First-principles data

LAK on r2SCAN geometries run on amorphous InGaZnO4 of low density (4.75 g/cm³), O atom (neighbours Ga at 1.84 Å (which has 4 O), In at 2.10 Å (4 O), In at 2.15 Å (6 O); 2.65 Å from the defect) at an O vacancy (charge 0; the missing O was bonded to 1 In, 1 Ga and 2 Zn; nearest metals Zn at 2.1 Å, Ga at 2.2 Å, In at 2.3 Å, Zn at 2.4 Å and Zn at 3.0 Å) (remark: such values missed their lab check; a learned potential made the glass) finished: ¹⁷O quadrupolar coupling constant C_Q = 4.62 MHz, EFG asymmetry parameter η = 0.34